| compound | system | functional | remark | quadrupole coupling constant C_Q of ¹¹⁵In [MHz] | asymmetry ηQ of the quadrupole coupling tensor |
|---|---|---|---|---|---|
| amorphous phase of In-Ga-Zn-O with 2:2:1 cation stoichiometry | In atom (neighbours O at 2.02, 2.07, 2.09, 2.23 and 2.37 Å; nearest metal Ga at 3.28 Å; 2.66 Å from the defect) at interstitial H (charge +1; as a hydroxyl; nearest metals Ga at 2.4 Å, In at 2.6 Å, In at 2.7 Å, In at 3.0 Å and Ga at 3.3 Å) | LAK on r²SCAN geometries | such values missed their lab check, which had only other elements; a learned potential made the glass; includes a lasting rearrangement of the glass | -303 | 0.86 |